First-principles data

GaN, silver-for-gallium substitution (Ag$_{Ga}$), charge +1, spin 3/2, about C3v symmetry, nucleus: Ga with 4 N at 1.94 to 1.95 Å, 5.52 Å from the atom with the most spin, mean of 3 alike by HSE06 → ⁶⁹Ga quadrupole coupling constant 2.06 MHz, asymmetry parameter of the electric-field-gradient (EFG) tensor 0.73, net unpaired spin inside the atomic Voronoi polyhedron -0.001 electrons, p-projected spin magnetization within the atom's PAW sphere -0.001 electrons